We ran r2SCAN with semicore states on an In atom (bonded to 4 O at 2.03 to 2.13 Å) in amorphous oxide of In and Zn in the atomic ratio 1:1 (defect-free, quenched sample 6) (remark: such values missed their lab check, which had only other elements; a learned potential made the glass) and found that its ¹¹⁵In quadrupolar coupling constant C_Q is -357 MHz.